Simulation summary

Crystal & Symmetry & Method & Calculated direct band gap [eV] \\
\hline
YScGaN3 & I4mm & revPBE & 0.548 \\